## the gas-phase addition OsO4 + CH4 → OsO2(CH3O)(OH)
CCSD(T)//ωB97X-D3(BJ) results
remark: not checked against measurements
reaction enthalpy at 298 K: -11.5 kJ/mol

## aqueous conversion of [NbO(C4H4O6)(OH)2]⁻ (distorted octahedral, singlet, ligand bound by 1 alcohol OH and 2 carboxyl O, protonated at alcohol O and coordinated alcohol O) to [NbO(C4H4O6)(OH)2]⁻ (octahedral, singlet, ligand bound by 1 alcohol O and 2 carboxyl O, protonated at alcohol O and carboxyl O), ligand, in any protonation state: L-tartrate
LC-ωPBE-D3(BJ)/SMD//B3LYP-D4 with no outer waters results
remark: not checked against measurements
standard Gibbs energy change at 25 °C: 1.3 kJ/mol

## cubic Ir (Fm3̄m), (111)[11̄0] shear loading, all other σij = 0
RPBE results
remark: not checked against measurements; in r2SCAN an instability sets in before the peak
engineering shear strain at the peak stress: 14 %

## Ni₂Si thermal ALD (Ni(PF₃)₄ → SiH₃Cl) on Ni-terminated delta-Ni₂Si(100) (b < a < c), doses: 10 Pa for 2 s then 100 Pa for 10 s, with 5 s purges
a mean-field microkinetic model on RPBE//rev-vdW-DF2 (worse than guessing on published processes) results
remark: this model missed its lab check; growth from the precursor alone may be false; saturation is unsure, as dense layers rebuild the surface; no growth of Ni2Si; that may be false, as this functional puts deposition too far uphill
net Ni growth per cycle (400 °C): 0.00 atoms/nm²
net Si growth per cycle (400 °C): 0.00 atoms/nm²

## GaN (wurtzite), Sc content 8.33% of cation sites, (0001) film, in-plane biaxial strain +2%, a single quasi-random Ga₄₄Sc₄N₄₈ configuration, best (lowest) unconstrained path found for reversing P in 48 f.u.
HSE06 on r²SCAN+rVV10 geometries results
calculated band gap (at the transition state): 3.00 eV

## Si₀.₅Ge₀.₅(100)-(2×1) precovered with 1 ML Cl (one per dimer atom), after adsorptive uptake of 0.8 O/nm², 1.23 nm² surface cell
r²SCAN+rVV10 results
remark: a rebuilt layer, which a real surface needn't reach; one random arrangement of the alloy; this method missed its lab check on level shifts
highest occupied level of the slab's upper half (relative to vacuum): -6.33 eV
lowest unoccupied level of the slab's upper half (relative to vacuum): -4.88 eV

## bare Ru(0001) surface, reaction AlMe2(OiPr) → AlMe(OiPr)* + Me* (AlMe2(OiPr) = isopropoxodimethylaluminium) at a full inhibitor layer of bis(dimethylamino)dimethylsilane (bound by SiMe2(NMe2)2 → SiC6H17N2* + ½ H2; 1.9 per nm²), less one molecule per cell,, 1.57 nm² supercell
optB88-vdW//r²SCAN+rVV10 results
remark: not checked against measurements
reaction energy (from the separated reactants to the adsorbed products): -1.92 eV

## orthorhombic ZrO₂ (Pca2₁), N dopant on an O site, at the 4a Wyckoff position with 3 Zr + 1 O neighbours, average distance 2.23 Å
DD-RSH-CAM results
remark: a charge may not be stable; this method missed its lab check on levels
emission width at 300 K (electron capture at charge 0): 0.71 eV